Calculations on Mn₂Ba₂As₂O (C2/m) with DFT (r2SCAN) yield a density of 5.65 g/cm³, an energy above competing phases of -21 meV/atom and a cohesive energy of 4.25 eV/atom.
Calculations on AlNi₂Sc₂Si (Pmc2₁) with DFT (r2SCAN) yield a calculated band gap of 0.00 eV.
Calculations on CoMoO₅P (C2/c) with r²SCAN+U yield a formation energy of -2.08 eV per atom.
With DFT (r2SCAN), we obtain for Ni₂Y₃Ge₄ (C2/m) a calculated band gap of 0.00 eV.
With r²SCAN0, we obtain for NaYCl4 (P2/c) a calculated band gap of 7.22 eV.
With DFT (r2SCAN), we obtain for NiF₃ (R3̄) a largest atomic moment of 1.57 μB, a magnetisation of 0.27 T and a lead of parallel spins over the best other order of 12.1 meV per magnetic atom.
With r²SCAN+D4, we obtain for VBr4F (Fmm2) a formation energy of -1.17 eV per atom.
With DFT (PBE), we obtain for KMgSn (P4/nmm) a formation energy of -0.20 eV per atom.